formula & space group & system & theory & remark & ΔE$_f$ [eV] \\
\hline
orthorhombic intermetallic CsIn$_3$ & F222, orthorhombic & neutral cesium-site vacancy ($\mathrm{V_{Cs}}$) (16-fold site), supercell size: 24 atoms, chemical potential limit: In-rich & HSE06 hybrid DFT & doubtful: it includes the strain energy of another functional's geometry & 0.3 \\